First-principles data

We ran r2SCAN+rVV10 on Bi6PtRh [C2/m, #12] and found that its Rh–Bi nearest-neighbor distance is 2.71 Å and its Pt–Bi nearest-neighbor distance is 2.76 Å.

We ran r2SCAN+U on VAl2Ac3O9 [P-3m1, #164] and found that its Al–O nearest-neighbor distance is 1.91 Å, its V–O nearest-neighbor distance is 2.01 Å and its Ac–O nearest-neighbor distance is 2.75 Å.

We ran r2SCAN+rVV10 on ReBr2Cl2 [C2/m] and found that its Re–Cl nearest-neighbor distance is 2.30 Å and its Re–Br nearest-neighbor distance is 2.47 Å.

We ran DFT (r2SCAN) on ZnIr2 [P-3m1, #164] and found that its Ir–Zn nearest-neighbor distance is 2.67 Å.